DFT results

At the r2SCAN on r2SCAN+rVV10 geometries level, a surface O atom (bonded to Si, and to O of the adsorbate; accepting an H bond from O; 2.0 Å below the adsorbate-free surface's top heavy atom) beside adsorbed atomic O on amorphous SiO2 surface with OH at an areal density of 4.1 nm⁻² (coverage 0.69 per nm²) (remark: one small patch, and a learned potential made the glass; the surface is metastable, as it has a lower form; a bond of the surface opens; less sure, as electrons probably drifted into a level that the hole pulls down) shows a net Bader charge of the core-ionized oxygen atom, core-hole charge included of -0.48 e.